First-principles data

Q: What does DFT-HSE06 give for rhombohedral Ag$_2$MoBr$_6$ (R$\bar{3}$)?
A: The magnetic moment is 0.2 μB per atom.

Q: What does DFT-r2SCAN give for tetragonal Fe$_5$B$_2$Si (I4/mcm) (uniaxial strain ε = +2.4% along [100])?
A: The cell parameter along the c axis is 10.19 angstrom, the mass per unit volume is 6.850 g/cc, the ⟨d$_{NN}$⟩ is 2.101 angstrom, the min. B–1NN distance is 1.855 angstrom, the longest B–neighbour distance in the first coordination sphere is 2.273 angstrom and the average lateral strain is -0.720 %.
As measured, unstrained Fe5B2Si (Cr5B3 type, I4/mcm) has a = 5.54, c = 10.32 Å.